Q: What does r2SCAN meta-GGA give for Al3Cu7 in Cm, no. 8 (fixed Ni3Cu7 cell)?
A: The electronic density of states near the Fermi level (within about 0.2 eV) is 0.278 states/eV per atom.

Q: What does PBEsol+DMFT give for Nb3RhCo4Ir4 in P2/m?
A: The largest paramagnetic-state d-shell local moment at long times is 0.289 μ_B, the largest instantaneous d-electron local moment is 1.706 μ_B and the quasiparticle mass enhancement factor m*/m_b is 1.363.